bare (100) face of TiN, MoF6 adsorbed on a full inhibitor layer of acetylacetone (enol) (bound by Hacac → C5H7O2* + ½ H2; 3.4 per nm²), less one molecule per cell,, slab cell with a surface area of 1.78 nm² by transition-state theory on optB88-vdW//r2SCAN+rVV10 (remark: not checked against measurements; with estimated vibrations) -> Arrhenius activation energy E<sub>a</sub>,des for desorption of the intact molecule, T = 400 °C 3.62 eV, log10 k<sub>des</sub> (k<sub>des</sub> in s⁻¹) for desorption of the intact molecule at 250 °C -17.1, log10 k<sub>des</sub> (k<sub>des</sub> in s⁻¹) for desorption of the intact molecule at 400 °C -9.3, log10 k<sub>des</sub> (k<sub>des</sub> in s⁻¹) for desorption of the intact molecule at 550 °C -4.4
non-crystalline HfO<sub>2</sub> with 6.7 surface OH groups per square nanometer, 2,2,6,6-tetramethyl-3,5-heptanedione (enol) adsorbed, slab cell with a surface area of 2.39 nm² by transition-state theory on HSE06-D3(BJ)//r2SCAN+rVV10 (remark: not checked against measurements; one patch of a glass that a learned potential made) -> Arrhenius activation energy E<sub>a</sub>,des for desorption of the intact molecule, T = 250 °C 1.71 eV, log10 k<sub>des</sub> (k<sub>des</sub> in s⁻¹) for desorption of the intact molecule at 150 °C -1.4, log10 k<sub>des</sub> (k<sub>des</sub> in s⁻¹) for desorption of the intact molecule at 250 °C 2.5, log10 k<sub>des</sub> (k<sub>des</sub> in s⁻¹) for desorption of the intact molecule at 350 °C 5.1, log10 k<sub>des</sub> (k<sub>des</sub> in s⁻¹) for desorption of the intact molecule at 450 °C 7.0
methylated a-SiO<sub>2</sub> (SiOCH model) with 2.8 Si-CH<sub>3</sub> and 1.4 OH per nm², (ethylcyclopentadienyl)(pyrrolyl)ruthenium adsorbed, slab cell with a surface area of 1.45 nm² by transition-state theory on r2SCAN+rVV10 (remark: not checked against measurements; one patch of a glass that a learned potential made; the slab may have a lower form) -> Arrhenius activation energy E<sub>a</sub>,des for desorption of the intact molecule, T = 250 °C 0.96 eV, log10 of the pre-exponential factor for molecular desorption in s⁻¹ at 250 °C 18.4, log10 k<sub>des</sub> (k<sub>des</sub> in s⁻¹) for desorption of the intact molecule at 150 °C 7.0, log10 k<sub>des</sub> (k<sub>des</sub> in s⁻¹) for desorption of the intact molecule at 250 °C 9.2, log10 k<sub>des</sub> (k<sub>des</sub> in s⁻¹) for desorption of the intact molecule at 350 °C 10.6, log10 k<sub>des</sub> (k<sub>des</sub> in s⁻¹) for desorption of the intact molecule at 450 °C 11.7
amorphous Si3N4 with 4.3 NH2 and 4.3 NH per nm², (cyclopentadienyl)tris(dimethylamido)zirconium adsorbed, 1.16 nm² cell by transition-state theory on rev-vdW-DF2//r2SCAN+rVV10 (remark: not checked against measurements; one patch of a glass that a learned potential made; the slab has a lower form) -> Arrhenius activation energy E<sub>a</sub>,des for desorption of the intact molecule, T = 250 °C 0.86 eV, log10 k<sub>des</sub> (k<sub>des</sub> in s⁻¹) for desorption of the intact molecule at 150 °C 8.8, log10 k<sub>des</sub> (k<sub>des</sub> in s⁻¹) for desorption of the intact molecule at 250 °C 10.8, log10 k<sub>des</sub> (k<sub>des</sub> in s⁻¹) for desorption of the intact molecule at 350 °C 12.1, log10 k<sub>des</sub> (k<sub>des</sub> in s⁻¹) for desorption of the intact molecule at 450 °C 13.0